First-principles data

* AgCoCu₂In (Cmcm): PBEsol DOS within ~0.4 eV of E_F 0.703 states/eV per atom, spin polarization near the Fermi level -52.45 %, largest local magnetic moment (spin contribution) 1.589 μB
* ScAuIn5 (P4/mmm), Hg substituting for In (11-fold site), 1 in 20: HSE06 (remark: doubtful) energy of substitution -0.19 eV
* Hf6Fe5Ni (C2/m), Co substituting for Fe (site 2 of 3), 1 in 10: HSE06 (remark: doubtful: the cell isn't fully relaxed) DOS within ~0.4 eV of E_F 0.418 states/eV per atom, spin polarization near the Fermi level 16.33 %, total spin moment per cell 9.597 μB, largest local magnetic moment (spin contribution) 2.486 μB
* MoW₂ (Cmcm), (001) surface plane, slab thickness = 11.1 Å: r2SCAN specific surface energy 3.35 J m-2
* La2CuGa4Al3 (C222), Si substituting for Ga (site 2 of 3), 1 in 12: r2SCAN+SOC energy of substitution 0.61 eV
* Hf₃Ni₂Zn₉ (Immm), (010) surface plane, slab thickness = 9.1 Å: mBEEF DOS within ~0.2 eV of E_F 0.592 states/eV per atom
* AlTi₈ (I4/mmm): WC DOS within ~0.4 eV of E_F 1.371 states/eV per atom
* Co₃Fe₄Pd (I4₁/amd), (110) surface plane, slab thickness = 8.1 Å: r2SCAN net spin moment 2.25 μB/atom